An oxygen-site vacancy adjacent to a zirconium-site vacancy (VO–VZr) in monoclinic ZrO2 was studied in HSE06 (remark: the host may rearrange around v_O–v_Zr(+2); a lower state of v_O–v_Zr(+2) may be missing; the host may rearrange around v_Zr(0); v_Zr can rearrange into a lower defect), where its binding energy of the complex (positive = bound) for V_O[2+] + V_Zr[0] → (V_O-V_Zr)[2+] equals 0.85 eV.

Within PBE0, substitutional calcium on the hafnium site adjacent to substitutional lutetium on the hafnium site (CaHf–LuHf) in monoclinic HfO2 (remark: the host may rearrange around Ca_Hf–Lu_Hf(0); the host may rearrange around Ca_Hf(0)) is found to have a binding energy of the complex (positive = bound) for Ca_Hf[0] + Lu_Hf[0] → (Ca_Hf-Lu_Hf)[0] of 0.79 eV.

Within HSE06, substitutional carbon on the silicon site adjacent to substitutional fluorine on the oxygen site (CSi–FO) in alpha-quartz SiO2 is found to have a binding energy of the complex (positive = bound) for C_Si[0] + F_O[+] → (C_Si-F_O)[+] of 2.11 eV and a binding energy of the complex (positive = bound) for C_Si[0] + F_O[-] → (C_Si-F_O)[-] of 0.93 eV.